Calculated properties

With r2SCAN+U, we obtain for TiCaLi2O4 (Pc) a formation energy of -2.92 eV/atom.